Fr3K(TeO3)2 [P-3m1, no. 164] was studied in r2SCAN+rVV10, where its mean electron mass equals 1.50 electron masses.